First-principles data

When Cl interstitial defect in amorphous InGaZnO4, cooling rate = 270 K/ps (Fermi level at the conduction band edge, relative to ½Cl2) is calculated with HISS (remark: a learned potential made the glass; not checked against measurements), the standard deviation over sites of the formation energy (charge -1) is 0.37 eV.